Simulation summary

| Compound | Symmetry | Method | Result |
|---|---|---|---|
| Cu2HgIn2S5 | Cm, monoclinic | HSE06 hybrid DFT | calculated band-gap energy 0.8 eV |
| K2HfTaO6 | Fm-3m, cubic | SevenNet-l3i5 (machine-learned potential) | bulk modulus B 164 GPa |
| Sb2Se5 (diantimony pentaselenide) | Fdd2, orthorhombic | rev-vdW-DF2 | calculated band-gap energy 1.1 eV |
| CdH4O2Br2 | C2/m, monoclinic | GW (G0W0@r2SCAN) | calculated band-gap energy 5.7 eV |